Simulation summary

r2SCAN+rVV10//rev-vdW-DF2 gives the reaction Mo(C6H6)* → Mo(cyclo[CCHCHCHCHCH])* + H* on Mo(110) (remark: this method puts whole depositions too far uphill) a ΔE of reaction with adsorbates at infinite separation of -0.45 eV.
DFT-r2SCAN gives a Ga atom (bonded to 4 O; 3.67 Å from the defect) at an O vacancy (charge +2; the missing O was bonded to 2 In, 1 Ga and 1 Zn; nearest metals In at 2.0 Å, Zn at 2.1 Å, Ga at 2.3 Å, In at 2.8 Å and In at 2.8 Å) in a-InGaZnO₄ model prepared by cooling at 3 K/ps (remark: not checked against measurements; a learned potential made the glass; includes a lasting rearrangement of the glass; without the cell's charged background, about 0.2 eV higher per unit of positive charge; with the core hole its sign may differ) a Ga 1s BE shift (initial state only) vs. mean Ga BE of the defect-free film of 0.20 eV and a change in the atom's initial-state Ga 1s binding energy on introducing the defect of 0.11 eV.
RPBE//rev-vdW-DF2 predicts that the dissociation of SiH₂N(C(CH₃)(NCH(CH₃)₂))(CH(CH₃)₂)* into SiHN(C(CH₃)(NCH(CH₃)₂))(CH(CH₃)₂)* and H* on the Si-terminated CoSi₂(111) surface (remark: not checked against measurements) has a ΔE of reaction with adsorbates at infinite separation of -0.12 eV.
r2SCAN+rVV10 gives the etch step (*Si)3SiH + HCl(g) → (*Si)2SiHCl + *SiH (HCl breaking the Si-Si back bond) on mono-H-terminated Si(111), one H per top-layer Si (1.15 nm² supercell) a length of the newly formed Si-Cl bond in the product of 2.09 Å and a length of the newly formed Si-H bond in the product of 1.49 Å.
HSE06 on r2SCAN+rVV10 geometries predicts that monoclinic P21/c HfO₂ (epitaxially strained to the (011) plane of the polar phase at -2% biaxial strain, in its own lowest-energy orientation) (remark: not checked against measurements) has a calculated band gap of 5.94 eV.
r2SCAN+rVV10//rev-vdW-DF2 gives the reaction Ni(iPr-dad)2(g) + 2 SiH4(g) → NiSi2(s) + 4 CH3C(CH2)NH2(g) + 2 C2H4(g) + 2 H2(g) (iPr-dad: 1,4-diisopropyl-1,4-diazabutadiene) (remark: this method missed its lab check, putting depositions too far uphill) an electronic energy change of the reaction, ΔE of 0.49 eV, a Gibbs free energy of reaction at 200 °C and 1 bar partial pressure of each gas of -3.62 eV, a Gibbs free energy of reaction at 300 °C and 1 bar partial pressure of each gas of -4.46 eV and a Gibbs free energy of reaction at 400 °C and 1 bar partial pressure of each gas of -5.31 eV.
HSE06 on r2SCAN geometries predicts that an O atom (bonded to 3 Ga; 3.72 Å from the defect) at interstitial H (charge -1; as a hydroxyl; nearest metals Ga at 2.4 Å, Ga at 2.4 Å, Ga at 2.8 Å, Ga at 3.2 Å and Ga at 3.4 Å) in amorphous Ga2O3 (remark: such values missed their lab check; a learned potential made the glass; metals trap two of the electrons, and in HSE06 such forms are almost never as stable as charge +1; includes a lasting rearrangement of the glass; the sign means little, as η is near 1) has a NQCC C_Q for ¹⁷O of 2.96 MHz.
HSE06 on r2SCAN geometries gives an O atom (bonded to 1 In, 1 Ga and 1 Zn at 1.85 to 2.10 Å) in amorphous phase of In-Ga-Zn-O with 2:2:1 cation stoichiometry (melt-quench model no. 3, without defects) (remark: such values missed their lab check; a learned potential made the glass) a NQCC C_Q for ¹⁷O of 5.23 MHz.
ωB97M-V//ωB97X-D3(BJ) predicts that the reaction CF₃CH₂I(g) → CF₃CH₂(g) + I(g) (parent molecule: 1,1,1-trifluoro-2-iodoethane) (remark: not checked against measurements) has a 0 K bond dissociation energy of 2.27 eV.
r2SCAN molecular dynamics predicts that one impact of a neutral 25 eV Ar atom on rearranged configuration of F- and NH-bearing amorphous Si₃N₄ (incident along the normal, aimed at a point 0.1 Å from the middle of the widest gap between the top atoms, on a line that passes 0.24 Å from H 1.7 Å below the top and 0.37 Å from N 2.5 Å below the top, slab at 0 K, depths below the host's highest atom, negative above it) (remark: the total energy wasn't well conserved; one trajectory, not a mean; a learned potential made the glass) has a potential energy change at 1.2 fs of -0.05 eV, a potential energy change at 7.1 fs of 0.03 eV, a potential energy change at 13 fs of 1.08 eV, a potential energy change at 19.7 fs of 5.28 eV, a potential energy change at 24.3 fs of 8.23 eV and a potential energy change at 27.8 fs of 7.93 eV.
rev-vdW-DF2 predicts that the reaction RuO(OH)* → RuO2* + H* on Al-terminated RuAl(100) (remark: this method puts whole depositions too far uphill) has a ΔE of reaction with adsorbates at infinite separation of 0.08 eV.
HSE06 on r2SCAN+rVV10 geometries predicts that a free-standing (001) film of 6 cation layers cut from tetragonal (P42/nmc) Hf0.5Zr0.5O2 (indexed on a 3.6 × 3.6 × 5.2 Å cell, Hf and Zr in alternate planes, at -1.5% biaxial strain, bare) (remark: not checked against measurements; the k-mesh can miss a band edge) has an electron affinity from the bulk CBM, averaged over both surfaces of 2.91 eV.
RPBE predicts that Cu vacancy pair in cubic copper (Fm3̄m, No. 225) (remark: the same calculation in r2SCAN missed its lab check on diffusion in compounds, but not in pure metals) has a diffusion barrier of 0.45 eV and a sum of the defect formation and migration energies of 2.38 eV.
PBEsol (partly with r2SCAN force constants) + T-matrix and Boltzmann transport gives Ga-site Er in wurtzite gallium(III) nitride (charge state 0, defect concentration 1×10²⁰ cm⁻³, orientational average) (remark: the same calculation in r2SCAN missed its lab check; from a small supercell, whose images affect the defect strongly) a relative decrease in lattice thermal conductivity κL at 300 K of 58 % and an added lattice thermal resistivity Δ(1/κL) at 300 K of 6.1 m K/kW.
DFT (LDA) predicts that tetragonal (P42/nmc) ZrO2 with Y on 12.5% of the cation sites and compensating vacancies on 3.12% of the O sites (clamped to the polar phase's (001) plane at +2% biaxial strain, in its own lowest orientation, one quasi-random Zr28Y4O62 cell) (remark: not checked against measurements; the tetragonal cell is distorted, and is tetragonal only on average) has a smallest pseudocubic lattice constant of 5.019 Å, a middle pseudocubic lattice parameter of 5.157 Å and a longest edge of the pseudocubic cell of 5.324 Å.
PBE0-D3(BJ)//ωB97X-D3(BJ) predicts that gaseous BCl2(NMe3) (name: dichloro(trimethylamine)boron) (remark: not checked against measurements) has a first vertical ionization energy of 6.41 eV, an adiabatic ionization potential of 5.24 eV, an adiabatic EA with the anion optimized to a complex of weakly interacting fragments of -0.06 eV and an anion vertical detachment energy (anion consists of loosely bound fragments) of 2.16 eV.